Task: estimate the PBEsol result for a single Ta atom adsorbed on Zr(0001).
Answer: shortest interatomic distance to Zr at the top of the lowest hopping barrier 2.51 angstrom, height above the topmost atom of the clean surface at the saddle point of the lowest-barrier hop 1.76 angstrom and adatom local spin magnetic moment, magnitude, by Hirshfeld analysis at the saddle of the minimum-barrier hop 0.92 μB